Computed values

With r²SCAN on HSE06 geometries, we obtain for the (C_N–Ca_Al) defect complex in wurtzite aluminum nitride (P63mc, No. 186) (charge -1, spin 1/2, about C3v symmetry, nucleus: N with 3 Al at 1.82 to 1.84 Å and 1 Ca at 2.19 Å, 3.59 Å from the atom with the most spin, mean of 3 alike) a C_Q(¹⁴N) of -1.17 MHz and a Voronoi atomic spin population ρ of 0.004 electrons.
Calculations on the (C_N–V_B) defect complex in cubic boron nitride (charge 0, spin 1, about C3v symmetry, nucleus: N with 3 B at 1.53 Å, with the most spin, mean of 3 alike) with r²SCAN on HSE06 geometries yield a C_Q(¹⁴N) of 1.97 MHz and a Voronoi atomic spin population ρ of 0.541 electrons.
With r²SCAN on HSE06 geometries, we obtain for a Re_Ga center in wurtzite gallium(III) nitride (charge +2, spin 1, about C3v symmetry, nucleus: N with 1 Re at 1.94 Å and 3 Ga at 2.03 Å, 1.94 Å from the atom with the most spin) a C_Q(¹⁴N) of 0.57 MHz and a Voronoi atomic spin population ρ of 0.113 electrons.